DFT results

Within r2SCAN meta-GGA, the point defect As_S (site 2 of 4) in MoTiS4 (space group R3m) (1/16 substitution) is found to have an average DOS within approximately ±0.4 eV of the Fermi level of 0.252 states/eV per atom.